SnGe₃Si₈ (space group P3m1, no. 156), uniaxially strained by +1% along [0001]; GFN1-xTB (tight binding); energy relative to the unstrained cell 0.848 meV/atom; uniaxial stress, positive in tension 1.154 GPa
perovskite MgGeO₃, uniaxially strained by -1.5% along [001]; MACE-MPA-0 (machine-learned potential); energy relative to the unstrained cell 1.979 meV/atom; uniaxial stress, positive in tension -4.456 GPa